[DFT (LDA)] CsErS2 (R-3m): magnetic moment = 0.75 μB per atom
[DFT (r2SCAN)] tantalum titanium manganese boride (TaTiMn4B2) (Amm2), SL with (m, n) = (1, 1): magnetic moment = 0.50 μB per atom
[AM05] MoCo4Pt intermetallic (F-43m) (remark: doubtful): magnetic moment = 0.72 μB per atom
[DFT (LDA)] Fe2Pd4CuAg intermetallic (P4/mmm), SL with (m, n) = (1, 1): magnetic moment = 0.86 μB per atom
[DFT (r2SCAN)] LuScMn2Ru2Si4 (C222): magnetic moment = 0.56 μB per atom
[DFT (r2SCAN)] NaLiTiCrSe4 (P2/m), SL with (m, n) = (1, 1): magnetic moment = 0.50 μB per atom
[DFT (LDA)] Rb2MnBr2Cl2 (I4/mmm), SL with (m, n) = (1, 1) (remark: not the ground state): magnetic moment = 0.71 μB per atom
[v2-sregTM] CaCoSn intermetallic (P4/nmm): magnetic moment = 0.24 μB per atom